DFT results

TiSiC2 (P63mc), +3% biaxial strain in the (0001) plane / PBEsol / lowest zone-center optical phonon frequency (negative if imaginary) 98.26 cm-1
Cd2SSe (P3m1) / PET-OMAD-S (machine-learned potential) / lowest zone-center optical phonon frequency (negative if imaginary) 36.44 cm-1
CdB2TiO6 (R-3) / MACE-MPA-0 (machine-learned potential) / lowest zone-center optical phonon frequency (negative if imaginary) 133.6 cm-1
CdHgTe2 (R3m) / PBEsol / lowest zone-center optical phonon frequency (negative if imaginary) 24.04 cm-1
MgZnO2 (P3m1), +1.6% [0001] uniaxial strain, lateral dimensions fixed / PBE / lowest zone-center optical phonon frequency (negative if imaginary) 127.9 cm-1 / one-third of the trace of the high-frequency dielectric tensor 3.788
FeCoNi2 (Pmm2) / EAM (force field) / lowest zone-center optical phonon frequency (negative if imaginary) 148.7 cm-1
Ni6MgAlC2 (P4/mmm) / MACE-MPA-0 (machine-learned potential) / lowest zone-center optical phonon frequency (negative if imaginary) 37.78 cm-1
InB2AlN4 (P3m1) / MACE-MPA-0 (machine-learned potential) / lowest zone-center optical phonon frequency (negative if imaginary) 73.31 cm-1